First-principles data

* reaction Ni(tmeda)Cl2* → Ni(tmeda)Cl* + Cl* on Ni/Si-terminated NiSi(111) precovered with 2.6 Si per nm², 1.54 nm² cell, tmeda: tetramethylethylenediamine: harmonic transition-state theory on r²SCAN+rVV10//rev-vdW-DF2 (remark: the same calculation in rev-vdW-DF2 missed its lab check on clean surfaces' barriers; the surface itself rearranges; may be too fast, as any rise to the separated fragments isn't counted; may be bound too weakly, as this method favours another spin; further bonds break past the saddle) log10 of the reaction probability per collision from the gas (300 °C) 0.0
* hexagonal TaN in No. 187, brittle cleavage along a (10-10) sheet of C solutes occupying N lattice sites, WC-type, C areal density 2.95 nm⁻² = 1 per 4 primitive cells of the cleavage plane, neutral cell, 1.70 Å interlayer cut, one side N-terminated and the other Ta-terminated, C ending up on the relaxed Ta side: r²SCAN (remark: r2SCAN probably overstates the clean faces' magnetism) Bader charge of C -1.76 e, shortest C-Ta distance 2.09 Å, height of C above the outermost host atom -0.13 Å
* wurtzite GaN with Li on 8.33% of the cation sites and Ti on 16.7% of the cation sites, stress-free, one quasi-random Ga36Ti8Li4N48 cell: PBEsol (remark: not checked against measurements) longitudinal sound speed along c at open circuit 7.34 km/s
* h-BN in No. 194, pair made of a carbon-for-boron substitution and a carbon-for-nitrogen substitution, at the measured lattice, charge +1, spin 1/2, about C2v symmetry, nucleus: N with 1 C at 1.36 Å and 2 B at 1.48 to 1.51 Å, 2.41 Å from the atom with the most spin, mean of 2 alike: r²SCAN on HSE06 geometries (remark: in a test radical the isotropic part was over 25% off the all-electron value) isotropic ¹⁴N hyperfine coupling a 4.14 MHz, axial ¹⁴N hyperfine coupling b (A∥ = a + 2b) 3.78 MHz
* clean β-Mo₂N(001), etch step *NH + HF(g) → F (on 1 Mo) + *NH-H (HF splitting its H-F bond; once the site has reacted with 1 HF), surface area of 1.44 nm² per cell: r²SCAN+rVV10 (remark: not checked against measurements; a higher saddle may lie on the way; r2SCAN+rVV10's magnetism here may be an artefact; the saddle covers only a later part of the step; the surface is metastable, as it has a lower form) activation barrier (from the adsorbed state) 0.73 eV, transition-state energy (relative to the separated reactants) -0.24 eV
* monoclinic Ga₂O₃, pair made of a silicon-for-gallium substitution and a zinc-for-gallium substitution, charge +1, spin 1/2, on the Ga site with 4 O at a mean 1.84 Å and the Ga site with 4 O at a mean 1.84 Å, about C1 symmetry, nucleus: O with 3 Ga at 1.87 to 2.01 Å, 2.4 Å from the atom with the most spin: HSE06 isotropic ¹⁷O hyperfine coupling a -51.1 MHz, axial ¹⁷O hyperfine coupling b (A∥ = a + 2b) -37.4 MHz, quadrupole coupling eQVzz/h of ¹⁷O 1.52 MHz, field-gradient asymmetry η 0.01, net spin on the atom (in its Voronoi cell) 0.220 electrons, net s spin on the atom (in its PAW sphere) 0.008 electrons
* Ti on Si's site near the interface of SiO2 on the polar faces of 4H-SiC, 1.3 Å into the 4H-SiC from interface 2, the C face, (000-1), of 4H-SiC against SiO2, at a site bonded to 4 C: TASK (remark: one site in one model; one charge is only metastable; includes a wider rearrangement of the stack) transition level above valence band of 4H-SiC (+2/+1) -1.15 eV
* α-quartz SiO2 in P3221, Ge on Si's site next to interstitial Na, charge 0, spin 1/2, about C1 symmetry, nucleus: O with 1 Si at 1.59 Å and 1 Ge at 1.82 Å, 1.82 Å from the atom with the most spin: DD-PBE0 on HSE06 geometries (remark: this charge is never the stable one; the sign means little, as η is near 1) quadrupole coupling eQVzz/h of ¹⁷O -4.48 MHz
* interstitial H in amorphous In-Sn oxide (In:Sn = 5:1), 155-atom sample no. 3: r²SCAN + transition-state theory (remark: a learned potential made the glass; not checked against measurements) ratio of the proton's diffusivity to the deuteron's (at 100 °C) 2.3, ratio of the proton's diffusivity to the deuteron's (at 200 °C) 1.8, ratio of the proton's diffusivity to the deuteron's (at 300 °C) 1.6, ratio of the proton's diffusivity to the deuteron's (at 400 °C) 1.5
* In-Ga-O in the amorphous phase (In:Ga at. ratio 3:1), In atom (neighbours O at 2.10, 2.10, 2.21, 2.27 and 2.50 Å; H at 1.84 Å; nearest metal Ga at 3.10 Å; 1.84 Å from the defect) at interstitial H (charge -1; as H on metal; nearest metals In at 1.8 Å, In at 2.3 Å, Ga at 2.4 Å, Ga at 2.6 Å and Ga at 2.9 Å): HSE06 on r²SCAN geometries (remark: such values missed their lab check, which had only other elements; a learned potential made the glass; it may ionize in a larger cell; usually not the lowest form at this charge; the sign means little, as η is near 1) quadrupole coupling C_Q of ¹¹⁵In -287 MHz, field-gradient asymmetry η 0.91
* HfO2 on Si(001), added O atom (bonded to 1 H at 0.99 Å and 1 Si at 1.64 Å with an angle of 115°; 0.8 Å into the amorphous HfO2 from the interface) at a Si dangling bond (backed by three Si) with added OH (charge 0; 0.5 Å into the amorphous HfO2 from the interface) in a stack: HSE06 ΔSCF (remark: atoms' shifts narrowly missed their lab check; one small model of the interface) core-level O 1s binding-energy shift (relative to the mean line inside the amorphous HfO2 without the defect) 0.74 eV
* W–O bond cleavage in WO₂(OH)-OWO₂OH (a cluster model of WO₃) by H₂PO₄⁻ in aqueous solution, 3 additional explicit water molecules, 1 M etchant, pathway in which the metal first binds the incoming group: ωB97M-V/SMD//B3LYP-D4 (remark: this method missed its lab check; includes the metal's uptake of water; the metal may hold too few waters; forms with a further bridge, which can be much lower, were left out) electronic energy of the reactant complex relative to the separated reactants -127.7 kJ/mol, electronic energy of the first transition state relative to the separated reactants (W-O forms) -119.6 kJ/mol, electronic energy of the first intermediate relative to the separated reactants (with the bond whole and a new group other than water on the metal) -143.9 kJ/mol, electronic energy of the second transition state relative to the separated reactants (W-O forms) -137.0 kJ/mol, electronic energy of the second intermediate relative to the separated reactants (with the bond whole and a new group other than water on the metal) -156.2 kJ/mol, electronic energy of the third transition state relative to the separated reactants (W-O breaks) -112.4 kJ/mol
* reaction CoCp(CO)2(g) + 5/2 HCHO(g) → Co(s) + 5/2 C2H2(g) + 9/2 CO(g) + 5/2 H2(g): rev-vdW-DF2 (remark: this method missed its lab check, putting depositions too far uphill) electronic reaction energy 8.05 eV, reaction free energy with each gas at 1 bar (200 °C) 3.16 eV, reaction free energy with each gas at 1 bar (300 °C) 2.29 eV, reaction free energy with each gas at 1 bar (400 °C) 1.43 eV
* O at an interstitial site in amorphous In-Ga oxide (In:Ga = 1:5 at. ratio): r²SCAN (remark: a learned potential made the glass; not checked against measurements; it may sooner change its charge at most sites; a lower hop is often missed) standard deviation over sites of the lowest single-hop barrier (charge 0, the O-O bond passes to another pair of O) 0.14 eV
* cubic BAs in No. 216, arsenic on the boron site, spin magnetic moments of 1 and 0 μB in charge states +1 and 0, respectively: DD-r²SCAN (remark: such values missed their lab check) relaxation energy (charge +1, from the geometry of charge 0) 0.06 eV, Huang Rhys factor (charge +1, from the geometry of charge 0) 1.8, effective phonon energy (charge +1, along the +1/0 configuration coordinate) 32 meV, relaxation energy (charge 0, from the geometry of charge +1) 0.06 eV, Huang Rhys factor (charge 0, from the geometry of charge +1) 1.8, effective phonon energy (charge 0, along the +1/0 configuration coordinate) 31 meV
* the reaction RhCl(PF3)2* → Rh(PF3)2* + Cl* on Rh(211) precovered with 4.5 Si per nm², 1.78 nm² cell: harmonic transition-state theory on RPBE//rev-vdW-DF2 (remark: a bond is so stretched that an adsorbate may be little more than its pieces; it may split as it lands; the barrier may be far too high, as the path may not begin at the reactant's lowest pose; the barrier may be far too high, as the top wasn't joined to the reactant; no saddle, as the path falls straight to the products; may be too fast, as any rise to the separated fragments isn't counted) log10 of the forward rate constant in s⁻¹ (200 °C) 8.8, log10 of the forward rate constant in s⁻¹ (300 °C) 9.5, log10 of the forward rate constant in s⁻¹ (400 °C) 9.9
* MgZnO2 (Pmc21) with Ga on 6.25% of the Zn sites (1.3×10²¹ cm⁻³), ordered alloy, periodic array of neutral dopants, at the undoped r2SCAN lattice, no spin-orbit coupling: TASK on r²SCAN geometries (remark: the same calculation in HSE06 missed its lab check) Fermi level above the valence band edge 4.654 eV, rise of the absorption edge 0.887 eV, optical effective mass of the electrons 0.512 m_e, unscreened plasma energy 1.89 eV
* reaction Cu(P(CH3)3)(Cp)* → Cu(Cp)* + P(CH3)3* on Cu(111): optB88-vdW//rev-vdW-DF2 (remark: the same calculation in rev-vdW-DF2 missed its lab check) activation barrier from the adsorbed reactant 0.40 eV, energy of the transition state relative to the gas-phase reactant -1.47 eV
* Si–Si bond breaking by HF attack on SiH₂(SiH₃)-SiH₃ in water (cluster model for Si), 2 additional explicit H₂O, etchant at 1 mol L⁻¹, associative reaction path: ωB97M-V/C-PCM//B3LYP-D4 (remark: this method missed its lab check; the change with temperature is unreliable) log10 of the Eyring rate per bond in s⁻¹ (80 °C, 1 mol/L of etchant) -9.7
* NiCl₂* + Si* -> NiCl* + SiCl* on Ni (111): harmonic transition-state theory on optB88-vdW//rev-vdW-DF2 (remark: the same calculation in rev-vdW-DF2 missed its lab check on barriers; the saddle is only one stage's, and another may be higher; a lower minimum lies just before the saddle; DFT didn't follow the whole path) log10 of the forward rate constant in s⁻¹ (200 °C, per site at unit coverages) 10.6, log10 of the forward rate constant in s⁻¹ (300 °C, per site at unit coverages) 11.0, log10 of the forward rate constant in s⁻¹ (400 °C, per site at unit coverages) 11.2
* Si₀.₅Ge₀.₅(100)-(2×1):H surface (initially one H per dimer atom) with HF added at a coverage of 3.3 nm⁻², recoil ejection of GeHSiF3 from the surface, GeHSiF₃ group with 2 Ge–Ge bonds to the solid and its Ge at 3.13 Å below the outermost atom, launched as a whole with 6.279 eV along the outward normal, 1.22 nm² surface cell, T = 0 K, single trajectory: r²SCAN molecular dynamics kinetic energy of the GeHSiF3 along the normal (at 19.3 fs) 5.53 eV, kinetic energy of the GeHSiF3 along the normal (at 40.3 fs) 4.10 eV, kinetic energy of the GeHSiF3 along the normal (at 64.3 fs) 2.68 eV, kinetic energy of the GeHSiF3 along the normal (at 95.8 fs) 1.40 eV, kinetic energy of the GeHSiF3 along the normal (at 143.8 fs) 0.55 eV, kinetic energy of the GeHSiF3 along the normal (at 224.8 fs) 0.25 eV
* polar orthorhombic (Pca21) Hf0.5Zr0.5O2 with Y on 12.5% of the cation sites and compensating vacancies on 3.12% of the O sites, (001) film at 0% biaxial strain, one quasi-random Hf14Zr14Y4O62 cell, uniform polarization reversal with oxygen crossing the cation planes, through Pbcm: HSE06 on r²SCAN+rVV10 geometries (remark: not checked against measurements) switching barrier 192.5 meV per formula unit
* one additional He atom incorporated in an amorphous Ta₂N matrix, average over structural realizations, tunnelling omitted: RPBE + harmonic transition-state theory on rescaled r²SCAN geometries and vibrations (remark: not checked against measurements; a cell of the glass isn't fully settled; the settled glass's own saddles weren't calculated, which makes the barrier unsure; mostly host atoms move at a saddle, so the prefactor is poor; a most stable site has a host atom moved to another place, and a lower one may have been missed; one hop may have a higher saddle; for H in metallic glasses such barriers are mostly above the measured ones; a learned potential made the glass; may be off by several orders of magnitude) log10 of the diffusivity in m²/s (25 °C) -53.6, log10 of the diffusivity in m²/s (100 °C) -44.1, log10 of the diffusivity in m²/s (400 °C) -27.3
* Ga-Zn-O in the amorphous phase (Ga:Zn at. ratio 1:5), O atom (of those within 4 Å) whose 1s level changes most at an O vacancy (charge +2): r²SCAN (remark: such values missed their lab check; a learned potential made the glass; some sites include a lasting rearrangement of the glass) size of the quadrupole coupling C_Q of ¹⁷O (mean over the 3 sites where it's bonded to 3 Zn) 3.49 MHz, size of the quadrupole coupling C_Q of ¹⁷O (mean over the 7 sites where it's bonded to 4 Zn) 2.08 MHz